Formula  Space group  Functional  E$_{mix}$ (ref. AlInGa$_{2}$Sb$_{4}$ and AlInGa$_{2}$As$_{4}$, both Pm) [meV per atom]
ordered Al0.25In0.25Ga0.5Sb0.75As0.25  Pm, No. 6  revPBE+D3(BJ)  30.06